HfNb2CN2 (P-3m1) was studied in revPBE, where its density of states within about 0.4 eV of the Fermi level equals 0.362 states/eV per atom.

S replacing C (SC) in Zr3CN (R3c) (x_S = 12.5%) was studied in DFT (LDA), where its density of states within about 0.4 eV of the Fermi level equals 0.583 states/eV per atom.

Within DFT-r2SCAN, W6Mo (C2/m) is found to have a density of states within about 0.4 eV of the Fermi level of 0.441 states/eV per atom.

AlRu (R-3m) was studied in WC, where its density of states within about 0.4 eV of the Fermi level equals 0.754 states/eV per atom.